| Crystal | Symmetry | Case | Method | Remark | Result |
|---|---|---|---|---|---|
| InGaZnO₄ | P2/m | silicon-nitrogen pair (Si_Ga–N_O), with its cations ordered, on the O site with 2 Ga + 2 Zn neighbours at a mean 2.03 Å, net spin 1 μB at charge +3 and 0 μB at charge +2 | HSE06 | the pair isn't bound at some charges; such energies were too low in their lab check | vertical emission energy if radiative (electron capture at charge +3) 0.64 eV; vertical photoionization energy (hole release from charge +3) 2.38 eV |
| gaseous thd | - | name: the neutral radical of the 2,2,6,6-tetramethyl-3,5-heptanedionato ligand | G0W0@ωB97X-D3(BJ)//ωB97X-D3(BJ) | not checked against measurements | binding energy of occupied level 13 (counted from the highest, with levels of like energy grouped) 14.1 eV; binding energy of occupied level 14 (counted from the highest, with levels of like energy grouped) 14.5 eV; binding energy of occupied level 15 (counted from the highest, with levels of like energy grouped) 14.7 eV; binding energy of occupied level 16 (counted from the highest, with levels of like energy grouped) 15.1 eV; binding energy of occupied level 17 (counted from the highest, with levels of like energy grouped) 15.3 eV; binding energy of occupied level 18 (counted from the highest, with levels of like energy grouped) 15.5 eV |
| fluorinated (111)-oriented slab of bixbyite Y₂O₃ with 3.1 × 10¹⁴ fluorine atoms per cm² | - | ligand transfer F* + HCl → Cl* + HF, which hands Cl to a top Y atom (originally bonded to 3 O and 3 F), 1.94 nm² cell | RPBE//r2SCAN+rVV10 | not checked against measurements; the ligand ends on another atom | reaction energy (from the separated reactants to the separated products) -0.19 eV |
| hydroxylated α-Al2O3(1-102), with 4.1 terminal OH and 4.1 bridging OH per nm² | - | band of the umbrella of CH3 bonded to Si (3 modes per cell) at the reacting site after the step O-H* + SiMe3(NMe2) → O-SiMe3* + HNMe2, 1.2 nm² cell | PBEsol | not checked against measurements; the product may have lower forms | infrared intensity (per cell, field normal to the surface) 17 km/mol |
| Al dangling bond (backed by three N) with added NH2 near the interface of Si3N4 on the polar faces of Al0.25Ga0.75N | - | 0.7 Å into the Al0.25Ga0.75N from interface 1, the metal face, (0001), of Al0.25Ga0.75N against Si3N4 | HSE06 | one site in one model; the site was built around H, so may be tight; a lower structure may be missing; its depth differs with its charge; not checked against measurements | passivation reaction energy (negative if exothermic) exchanging atoms with N2 molecules and H2 molecules (Fermi level at mid-gap of Al0.25Ga0.75N) -0.69 eV; passivation reaction energy (negative if exothermic) from NH3, releasing 1/2 H2 (Fermi level at mid-gap of Al0.25Ga0.75N) 0.42 eV |
| amorphous InZnO_x (In/Zn = 1/2) | - | O atom (of those within 4 Å) whose 1s level changes most at an O vacancy (charge +2) | HSE06 on r2SCAN geometries | such values missed their lab check; a learned potential made the glass; some sites aren't minima in HSE06; some sites include a lasting rearrangement of the glass | size of the quadrupole coupling C_Q of ¹⁷O (mean over the 10 sites where it's bonded to 1 In and 3 Zn) 2.96 MHz; size of the quadrupole coupling C_Q of ¹⁷O (mean over the 5 sites where it's bonded to 4 Zn) 3.02 MHz |
| Cl substituting for Cu at the Σ5 (310)[001] symmetric tilt grain boundary in θ-CuAl2 | - | 1.1 solute atoms per nm² | PBEsol + Landauer transport | the same calculation in r2SCAN missed its lab check on pure metals' clean boundaries; may include another fault beside the boundary; may not be converged | specific resistance added to the clean boundary's 0.25 fΩ m²; specific resistance 0.697 fΩ m²; mean electron reflection probability 40.0 %; Landauer conductance per area 0.5738 ×10¹⁵ S/m² |
| bare W(110) | - | C atom (bonded to H and 2 C, and to 2 W of the surface; one of 3 alike) of intact adsorbed HfCp(NMe2)3, coverage 0.88 per nm² | PBEsol ΔSCF on r2SCAN+rVV10 geometries | its lab check passed, but had no case like this; partly dissociated, with a bond stretched by over 18% | core-level C 1s binding energy (from the Fermi level, calibrated to one measured line) 284.36 eV |
| gas-phase formation of Pt(NH₂)₃F₃ and HF from Pt(NH₂)₂F₄ and NH₃ by protonolysis | - | - | transition-state theory with Eckart tunneling on r2SCAN-D4//ωB97X-D3(BJ) | the same calculation in ωB97M-V missed its lab check on rates; spin-contaminated; a species has a lower, rearranged form; part of the path wasn't followed, so the barrier may be higher | log10 of the rate constant in cm³ molecule⁻¹ s⁻¹ (100 °C, high-pressure limit) -21.3; log10 of the rate constant in cm³ molecule⁻¹ s⁻¹ (200 °C, high-pressure limit) -19.9; log10 of the rate constant in cm³ molecule⁻¹ s⁻¹ (300 °C, high-pressure limit) -19.0; log10 of the rate constant in cm³ molecule⁻¹ s⁻¹ (400 °C, high-pressure limit) -18.3 |
| polar orthorhombic (Pca21) ZrO2 with V on 3.12% of the cation sites and N on 1.56% of the anion sites | - | stress-free, one quasi-random Zr31VO63N cell, uniform polarization reversal with oxygen crossing the cation planes, through Pbcm | LDA | the same calculation in r2SCAN+rVV10 missed its lab check; real films switch at far lower fields | intrinsic coercive field from the path's steepest slope (forward) 13.8 MV/cm; intrinsic coercive field from the path's steepest slope (backward) 14.0 MV/cm |
| amorphous In-Ga-Zn-O (In:Ga:Zn = 3:1:1) | - | H on metal at an O vacancy holding one H (charge -1; with two electrons trapped on metals) | LAK on r2SCAN geometries | such values missed their lab check, which had only other elements; a learned potential made the glass; most sites may ionize in a larger cell; some sites aren't minima in HSE06; some sites include a lasting rearrangement of the glass; most sites are probably less stable than at charge +1 | size of the quadrupole coupling C_Q of ²H (mean over the 12 sites where it's bonded to 1 In and 1 Zn) 0.068 MHz |
| zinc-blende GaP | F4̄3m | arsenic interstitial (Asᵢ) | r2SCAN | the guest may have taken a host atom's site | Bader charge of the As atom (defect charge 0) -0.74 e; Bader charge of the As atom (defect charge -1) -0.76 e |
| amorphous In-Ga-Zn-O (In:Ga:Zn = 2:1:3) | - | Zn atom (bonded to 4 O; 3.73 Å from the defect) (the lower in shift of 2 such) at interstitial H (charge -1; as H on metal; nearest metals Ga at 1.6 Å, In at 1.9 Å, Zn at 2.7 Å, Zn at 3.0 Å and Ga at 3.2 Å) | r2SCAN | not checked against measurements; a learned potential made the glass; usually not the lowest form at this charge; without the cell's charged background, about 0.2 eV higher per unit of positive charge; with the core hole its sign may differ | initial-state Zn 1s binding-energy shift (relative to its element's mean in the defect-free film) -0.37 eV; initial-state Zn 1s binding-energy shift (relative to the same atom without the defect) 0.06 eV |
| Si-I | - | chlorine-selenium pair (Clᵢ–Se_Si), net spin 0 μB at charge +1 and 1 μB at charge 0 | HSE06 | it has rearranged away from the named sites; depends on the cell's size | mass-weighted displacement ΔQ between the charge states (+1/0) 0.40 amu^½ Å; largest displacement of an atom between the charge states (+1/0) 0.02 Å |
| A-type La₂O₃ | - | manganese dopant on a lanthanum site (Mn_La), charge +1, spin 3/2, about Cs symmetry, nucleus: La with 7 O at 2.37 to 2.70 Å, 3.91 Å from the atom with the most spin, mean of 2 alike | HSE06 | hardly checked against measurements for such a metal; this charge is never the stable one; the isotropic part lacks core polarization | principal ¹³⁹La hyperfine value (smallest in size) -0.15 MHz; principal ¹³⁹La hyperfine value (middle in size) 0.27 MHz; principal ¹³⁹La hyperfine value (largest in size) 0.63 MHz |
| Al(N,N'-diisopropylacetamidinate)(C₂H₅)₂ adsorbed on Al-terminated NiAl(100) | - | iPr-amd: N,N'-diisopropylacetamidinate | RPBE//rev-vdW-DF2 | the same calculation in rev-vdW-DF2 missed its lab check; a bond is so stretched that an adsorbate may be little more than its pieces | adsorption energy (negative if bound) 0.55 eV; formation energy (against Al(s), CH4(g), NH3(g) and H2(g)) 11.11 eV |
| S-adsorbed Rh(100) (θ = 7.0 S/nm², initially adsorbate-free surface) | - | reaction 1/2 S2(g) → S(surface), 1.15 nm² cell | RPBE//r2SCAN+rVV10 | r2SCAN+rVV10 missed its lab check; its electronic state is in doubt; r2SCAN+rVV10's magnetism here may be an artefact | mean reaction energy (from zero up to this coverage) -2.91 eV; mean reaction energy (from 3.5 per nm² up to this coverage) -2.73 eV |
| [Ce(C₄H₅O₆)(H₂O)₆]3+ in water | - | dodecahedral, singlet, ligand bound by 1 alcohol O and 1 carboxyl O, protonated at alcohol O and carboxyl O ×2; ligand, in any protonation state: L-tartrate | ωB97M-V/SMD//B3LYP-D4 with no outer waters | - | intrinsic atomic orbital charge on Ce 1.49 e; intrinsic atomic orbital charge on the L-tartrate ligand 0.15 e; mean intrinsic atomic orbital charge per water ligand 0.23 e; intrinsic atomic orbital charge on the most positive H 0.441 e |
| amorphous In-Ga-Zn oxide (In:Ga:Zn = 3:1:2) | - | O atom (bonded to 4 In; 3.11 Å from the defect) at an O vacancy with one H 2.8 Å away (charge -1; as H on metal; the missing O was bonded to 2 In, 1 Ga and 1 Zn; the metals nearest to the vacant site are In at 1.5 Å, In at 2.1 Å, Zn at 2.2 Å, Ga at 2.2 Å and Ga at 3.4 Å) | LAK on r2SCAN geometries | such values missed their lab check; a learned potential made the glass; metals trap two of the electrons, and in HSE06 such forms are almost never as stable as charge +1 | quadrupole coupling C_Q of ¹⁷O 1.78 MHz |
| interstitial O near the interface of SiO2 on Si(111) | - | 2.9 Å into the amorphous SiO2 from interface 1, bonded to 1 O + 1 Si at charge 0, bonded to 2 Si at charge -2 | HSE06 | one site in one model | net spin moment (charge state -2) 0.00 μB; length of the O atom's shortest bond, to Si (charge state -2) 1.585 Å; intrinsic atomic orbital (IAO) charge of the O atom (charge state -2) -0.95 e |
| three-coordinated Si defect (2 × Si, 1 × O neighbors) near the interface of Si(001) with Al₂O₃ | - | 0.6 Å into the Si from interface 1, the upper (001) face of Si against Al2O3, total charge 0, reaction: Si-H + HCl → Si-Cl + H2 | HISS | one path at one site in one model; not checked against measurements | reaction energy from separated reactants to separated products -0.04 eV |
| layered hexagonal (held flat) GaN with Zn on 16.7% of the cation sites and Sn on 16.7% of the cation sites | - | stress-free, one quasi-random Ga32Zn8Sn8N48 cell | LDA | not checked against measurements | lattice constant a 3.343 Å; lattice constant c 4.763 Å |
| monoclinic Ga₂O₃ | - | strontium dopant on a gallium site (Sr_Ga), charge +2, spin 3/2, on the Ga site with 6 O at a mean 2.00 Å, about Cs symmetry, nucleus: O with 3 Ga at 1.87 to 2.09 Å, 2.33 Å from the atom with the most spin, mean of 2 alike | HSE06 | a lower, rearranged state exists; a state with opposed spins is lower; the ground state is unsure | isotropic ¹⁷O hyperfine coupling a -25.6 MHz; axial ¹⁷O hyperfine coupling b (A∥ = a + 2b) -20.4 MHz; quadrupole coupling eQVzz/h of ¹⁷O -3.88 MHz; field-gradient asymmetry η 0.89; net spin on the atom (in its Voronoi cell) 0.375 electrons; net s spin on the atom (in its PAW sphere) 0.012 electrons |
| WC | P6̄m2 | indium dopant on a tungsten site (In_W), rich limits set by the pure elements or spontaneous vacancies, ignoring other compounds | optB86b-vdW on r2SCAN geometries | not checked against measurements | solution energy (W-rich, In from bulk In) 5.94 eV; solution energy (C-rich, In from bulk In) 5.45 eV |